Simulation summary

- gas-phase dissociative electron attachment e⁻ + Pd(NH2)(acac) → Pd(acac)⁻ + NH2, acac: acetylacetonato: r2SCAN-D4//ωB97X-D3(BJ) (remark: not checked against measurements) 0 K thermochemical threshold energy 1.74 eV
- a single In adatom at an A step (with a square microfacet) of Hf(0001): transition-state theory on r2SCAN+rVV10 with PBEsol's prefactor (remark: this method missed its lab check on barriers; the slab's magnetism may be an artefact) hopping rate per path for step descent at 25 °C 0.042 s⁻¹, hopping rate per path for step descent at 100 °C 23 s⁻¹, hopping rate per path for step descent at 250 °C 31000 s⁻¹, hopping rate per path for step descent at 400 °C 1.7e+06 s⁻¹
- Si(100)-(2×1) with every dimer capped by one OH and one H, the OH groups aligned on one side of the row, C atom (in C12H31MoN4; bonded to N and 3 C; one of 2 alike) of reacted Mo(NtBu)2(NMe2)2 (turned into C12H31MoN4 (with H from the slab, on O)), θ = 0.42 nm⁻²: PBEsol ΔSCF on r2SCAN+rVV10 geometries (remark: its lab check passed, but had no case like this; the surface is metastable, as it has a lower form; other products may be lower) E_B(C 1s) (adsorbate-free surface E_vac = 0, calibrated to one experimental line) 290.83 eV
- a-In–Ga–Zn–O with cation ratio In:Ga:Zn = 1:4:1, Ga atom (bonded to 4 O; 3.86 Å from the defect) at interstitial H (charge -1; as H on metal; nearest metals Zn at 1.6 Å, Ga at 1.8 Å, Ga at 2.4 Å, Ga at 2.8 Å and Ga at 2.9 Å): DFT-r2SCAN (remark: not checked against measurements; a learned potential made the glass; usually not the lowest form at this charge; includes a lasting rearrangement of the glass; without the cell's charged background, about 0.2 eV higher per unit of positive charge; with the core hole its sign may differ) ΔE_B(Ga 1s, initial state) with respect to the pristine-film Ga average 0.08 eV, initial-state gallium 1s core-electron binding energy minus that of the same atom without the defect -0.12 eV
- unsupported 6-cation-layer ZrO2 (100) slab cleaved from the centrosymmetric orthorhombic Pbcn phase, indexing cell 5.0 Å × 5.6 Å × 5.2 Å, O-to-NH substitution density of 1 per 29 Å² per side: r2SCAN+rVV10 (remark: not checked against measurements; the Pbcn crystal isn't quite a minimum; it may have no barrier to the lower form; sensitive to the arrangement of H; only metastable; the k-mesh can miss a band edge) electron affinity E_vac − E_C (bulk E_C, avg. of both faces) 1.63 eV
- initially bare Ru(10-10), after adsorbing 1.1 H per nm², reaction 1/2 H2(g) → H(surface), 0.92 nm² cell: rev-vdW-DF2//r2SCAN+rVV10 (remark: r2SCAN+rVV10 missed its lab check; r2SCAN+rVV10's magnetism here may be an artefact) mean differential reaction energy over the range from zero to this coverage -0.55 eV
- a-In–Ga–Zn–O with cation ratio In:Ga:Zn = 2:1:2, In atom (bonded to 6 O; 3.89 Å from the defect) at an O vacancy holding two H (charge 0; as two H on metals; the missing O was bonded to 3 In and 1 Zn; nearest metals In at 2.0 Å, Zn at 2.1 Å, In at 2.2 Å, In at 2.3 Å and Zn at 3.6 Å): DFT-r2SCAN (remark: such values missed their lab check, which had only other elements; a learned potential made the glass) indium-115 quadrupolar coupling C_Q -312 MHz, EFG asymmetry parameter η 0.46
- a-In-Ga-O (cation ratio In:Ga = 1:5), O atom (bonded to 1 In and 2 Ga; 2.86 Å from the defect) at an O vacancy holding one H (charge +1; as H on metal; the missing O was bonded to 1 In and 2 Ga; nearest metals Ga at 1.9 Å, Ga at 2.1 Å, In at 2.2 Å, Ga at 3.6 Å and Ga at 3.6 Å): DFT-r2SCAN (remark: such values missed their lab check; a learned potential made the glass) oxygen-17 quadrupolar coupling C_Q 4.62 MHz, EFG asymmetry parameter η 0.33
- homogeneous gas reaction in which MoOCl3 and Al(C2H5)3 swap ligands to yield MoO(C2H5)Cl2 and Al(C2H5)2Cl: ωB97M-V//ωB97X-D3(BJ) (remark: not checked against measurements) enthalpy change of the reaction at 298 K -100.6 kJ mol⁻¹, Gibbs free energy of reaction at 100 °C and 1 bar -100.0 kJ mol⁻¹, Gibbs free energy of reaction at 200 °C and 1 bar -100.4 kJ mol⁻¹, Gibbs free energy of reaction at 300 °C and 1 bar -100.9 kJ mol⁻¹, Gibbs free energy of reaction at 400 °C and 1 bar -101.4 kJ mol⁻¹
- β-Si3N4(10-10) with a mixed termination of 4.5 NH2 nm⁻² and 4.5 NH nm⁻², etch step (*N)2SiF2 + HF(g) → (*N)SiF3 + *NH (HF breaking the Si-N back bond, with a neighbouring group of the surface as the proton's relay; once the site has reacted with 1 HF), cell area 1.32 nm²: rev-vdW-DF2//r2SCAN+rVV10 (remark: not checked against measurements; other bonds change too) reaction energy at the most favourable site found (product relative to separated reactants) -1.06 eV
- gaseous Mo(dmae)2, name: bis(2-dimethylaminoethoxo)molybdenum: G0W0@ωB97X-D3(BJ)//ωB97X-D3(BJ) (remark: not checked against measurements; a ground state's spin is unsure) BE of occupied level 7 (levels counted from the highest, degeneracies grouped) 8.7 eV, BE of occupied level 8 (levels counted from the highest, degeneracies grouped) 9.3 eV, BE of occupied level 9 (levels counted from the highest, degeneracies grouped) 9.5 eV, BE of occupied level 10 (levels counted from the highest, degeneracies grouped) 9.7 eV, BE of occupied level 11 (levels counted from the highest, degeneracies grouped) 9.9 eV, BE of occupied level 12 (levels counted from the highest, degeneracies grouped) 10.9 eV
- AlN(0001), with three F for every four top Al atoms, surface Al atom (bonded to F and 3 N; 1.7 Å below the adsorbate-free surface's top heavy atom) beside reacted SiMe3Cl (split into C3H9Si (on F) and Cl (on Al)), coverage 1.00 per nm²: PBEsol ΔSCF on r2SCAN+rVV10 geometries (remark: its lab check passed, but had no case like this; the slab has an unscreened polarization field; the slab's own field lowers the top's lines by roughly 0.55 eV against the substrate's; its calibration, in a metal, may not carry over; other products may be lower) E_B(Al 2p3/2) (adsorbate-free surface E_vac = 0, calibrated to one experimental line) 79.48 eV
- gaseous Mn(OH)(acac), name: (acetylacetonato)(hydroxo)manganese: binary-encounter-Bethe (BEB) theory on G0W0 levels//ωB97X-D3(BJ) (remark: not checked against measurements) total electron-impact ionization cross section at the peak 21.3 Å², E(σ_max) for electron-impact ionization 86 eV
- the reaction CH2C(CH)O* → CHC(CH)O* + H* on Al/Ru-terminated RuAl(110): rev-vdW-DF2 C-H separation at the saddle point for the dissociating bond 1.63 Å, modulus of the imaginary harmonic frequency of the transition structure on a rigid slab 846 cm^-1, Bader charge on the adsorbate in the transition state (net) -1.77 e, ZPE(TS) − ZPE(reactant state) -0.18 eV
- Be/O co-substituted B1-Al0.75Sc0.25N (Be on 8.33% of cation sites, O on 8.33% of anion sites), zero external stress, random alloy modelled by one Al32Sc12Be4N44O4 SQS: DFT (LDA) (remark: not checked against measurements) unit-cell dimension a 4.129 Å
- AlRh in No. 221, I hopping between interstitial positions, exposed to I2 at 1 bar, extrapolated from infinite dilution, ignoring compound formation: r2SCAN + harmonic transition-state theory (remark: not checked against measurements; the small cell strains the interstitial, raising its energy; the small cell strains the saddle, raising its energy) log10 permeability in atoms/(m·s) at 100 °C -162.3, log10 permeability in atoms/(m·s) at 400 °C -82.3, log10 permeability in atoms/(m·s) at 800 °C -45.2
- interstitial Zn near the a-SiO2/a-InGaZnO4 interface (model 2), z = 0.7 Å into a-SiO2 (z = 0 at interface 1), nearest bonded atoms 4 O at q = +2 and 4 O at q = 0: DFT-HSE06 (remark: one site in one model) net spin polarization N↑ − N↓ in charge state +2 0.00 μB, shortest bond distance from the Zn atom, to a neighbouring O, charge state +2 1.939 Å, intrinsic atomic orbital charge, Zn atom, q = +2 1.55 e
- bare MgO (100) substrate, surface Mg atom (bonded to 5 O, and to F of the adsorbate; 0.2 Å above the adsorbate-free surface's top heavy atom; one of 2 alike) beside reacted NF3 (split into FN (on Mg and O) and 2 × F (on Mg)), θ = 0.71 nm⁻²: r2SCAN+rVV10 (remark: other products may be lower) length of the shortest magnesium–oxygen bond 1.96 Å, Mg-O bond length (max) 2.37 Å, surface–adsorbate Mg–F bond length 1.89 Å
- Ag segregated at the Σ9 (114)[1-10] symmetric tilt grain boundary in fcc Rh, areal solute density 1/1.23 nm⁻²: RPBE (remark: only its sign in r2SCAN was checked against measurements; the fracture surfaces are metastable) solute-induced change in the work of separation per solute atom in the Rice-Wang model, solute staying where cleavage leaves it (negative = embrittling) 0.03 eV
- amorphous InGaZnO4 cooled from the melt at 3 K/ps, O atom (neighbours Ga at 1.79 Å (which has 3 O), In at 2.08 Å (5 O), In at 2.13 Å (6 O); 3.31 Å from the defect) at an O vacancy holding one H (charge 0; as H on metal; the missing O was bonded to 1 In, 1 Ga and 2 Zn; nearest metals Ga at 2.0 Å, In at 2.1 Å, Zn at 2.1 Å, Ga at 2.9 Å and Zn at 3.3 Å): HSE06 on r2SCAN geometries (remark: not checked against measurements; a learned potential made the glass; this form is never the stable one in HSE06) Fermi contact coupling A_iso of ¹⁷O -30.0 MHz, principal ¹⁷O hyperfine coupling constant of smallest magnitude -20.1 MHz, intermediate-magnitude principal component of the oxygen-17 hyperfine interaction -20.3 MHz, principal ¹⁷O hyperfine coupling constant of largest magnitude -49.6 MHz
- an extra Zn atom in amorphous NbN, relaxed from the largest voids, mean over sites: PBEsol on r2SCAN geometries (remark: not checked against measurements; a learned potential made the glass; an estimate, as the glass settled further at some sites) heat of solution relative to bulk Zn 0.85 eV
- W_n cluster (n = 5) on silylated α-cristobalite SiO2(101) (OSiMe3 coverage 2.4 nm⁻², OH coverage 2.4 nm⁻²), minimum-energy piled-up or vertical arrangement: r2SCAN+rVV10 (remark: may include a change of the surface itself; an atom lies within the surface; a lower structure may have been missed) minimum intra-cluster W-W bond length 2.31 Å, nearest-neighbor distance to a surface H atom 2.12 Å, net Bader charge of the cluster 0.36 e, sum of the Hirshfeld spin moments of the cluster atoms 1.6 μB, E_adh (vs. isolated cluster at its as-adsorbed geometry, positive if bound) 2.57 eV
- a-In-Zn-O (cation ratio In:Zn = 5:1), O atom (bonded to 3 In; 3.00 Å from the defect) at an O vacancy (charge +2; the missing O was bonded to 4 In; nearest metals In at 2.4 Å, In at 2.4 Å, In at 2.5 Å, In at 2.6 Å and Zn at 3.7 Å): HSE06 on r2SCAN geometries (remark: such values missed their lab check; a learned potential made the glass) oxygen-17 quadrupolar coupling C_Q 5.51 MHz
- decomposition of SiF4* into SiF3* and F* over Si/Ti-terminated TiSi2(131) in the C54 phase (lattice constants ordered a < b < c): rev-vdW-DF2 (remark: this method missed its lab check; DFT didn't follow the whole path) E_TS − E_IS, with the adsorbed reactant as initial state 0.19 eV, transition-state energy relative to the gas-phase reactant -0.32 eV
- reaction ZrCp2Cl2* + Si* → ZrCp2Cl* + SiCl* on Si-terminated ZrSi2(021) (axes c < a < b): rev-vdW-DF2 (remark: the barrier may be far too high, as the path may not begin at the reactant's lowest pose) Zr-Cl separation at the saddle point for the dissociating bond 3.06 Å, d_TS(Cl-Si), forming bond 2.27 Å, modulus of the imaginary harmonic frequency of the transition structure on a rigid slab 87 cm^-1, Bader charge on the adsorbate in the transition state (net) -0.22 e, ZPE(TS) − ZPE(reactant state) 0.00 eV
- adsorbate-free Cu(100), band of the rock of CH3 bonded to Si (the lower in wavenumber of 2 such; 3 modes per cell) at the reacting site after the step SiMe3(NMe2) → SiMe3* + NMe2*, 1.0 nm² surface cell: r2SCAN+rVV10 (remark: such values missed their lab check in r2SCAN+rVV10; the product may have lower forms) intensity-weighted mean harmonic frequency 707 cm^-1, ω_harm (D in place of H) 519 cm^-1
- a-In-Ga-O (cation ratio In:Ga = 1:1), Ga atom (bonded to 4 O at 1.81 to 1.87 Å), no defects, quench #7: LAK on r2SCAN geometries (remark: such values missed their lab check; a learned potential made the glass) ⁷¹Ga quadrupole coupling C_Q (eQV_zz/h) 17.5 MHz
- Zn substituting for Hf near the a-HfO2/a-InGaZnO4 interface, distance to interface 2 = 1.3 Å, in a-HfO2, O coordination number 6: DFT-HSE06 (remark: one site in one model; includes a wider rearrangement of the stack; involves a charge at which the stack's own anions bond to each other; this method missed its lab check) effective Hubbard correlation energy U of the defect at charge +1 -0.25 eV, effective Hubbard correlation energy U of the defect at charge 0 0.86 eV, effective Hubbard correlation energy U of the defect at charge -1 -0.53 eV
- cation-codoped polar orthorhombic HfO2 containing Al (3.12% of cation sites) and P (3.12% of cation sites), fully relaxed, one Hf30AlPO64 SQS, uniform shift-across (SA) switching path through Pbcm, O passing through the cation planes: r2SCAN+rVV10 (remark: this method missed its lab check; a more distorted form of the stress-free polar phase is lower; real films switch at far lower fields) intrinsic switching field from the maximum slope of the energy path, forward 33.9 MV/cm, homogeneous-switching coercive field from the path's steepest slope, backward 34.8 MV/cm
- HfZrO4 in Cmmm, La on Hf's site, with the pure elements as reservoirs: DFT-HSE06 (remark: a hybrid suits this metal reservoir poorly; not checked against measurements) energy of formation for net charge +1 with the electron chemical potential at the VBM 3.39 eV
- HfO2/SiO2/Si0.75Ge0.25(001) (channel strained to Si), O atom (bonded to 2 Si at 1.65 to 1.66 Å with an angle of 142°; 2.1 Å from the defect's centre; 0.1 Å into the Si0.75Ge0.25 from the Si0.75Ge0.25/SiO2 interface at the channel's upper face) at a Si dangling bond (backed by one Ge, one O and one Si) with added F (charge 0; 0.2 Å into the Si0.75Ge0.25 from the Si0.75Ge0.25/SiO2 interface at the channel's upper face) in a stack: DFT-HSE06 (remark: one small model of the interface; the alloy is an ordered stand-in) ground-state IAO charge of O -0.89 e
- bare anatase TiO2(101), surface Ti atom (bonded to 5 O, and to N of the adsorbate; 0.6 Å below the adsorbate-free surface's top heavy atom; one of 3 alike) beside the adsorbed product of the step Ta(NMe2)5 → Ta(NMe2)4* + NMe2*, coverage 0.86 per nm²: r2SCAN on r2SCAN+rVV10 geometries (remark: the product may have lower forms) Ti Bader charge (ground state) 2.28 e